Q: What does r2SCAN give for Si-site Bi ($\mathrm{Bi_{Si}}$) in 4H-silicon carbide (4H polytype, hexagonal (h) Si site, charge +1)?
A: The on-site IFC of Bi (softest axis) is 27.4 eV/Å², the on-site force constant of Bi along the intermediate principal axis is 28.2 eV/Å² and the Bi self-force constant along the stiffest principal axis is 28.2 eV/Å².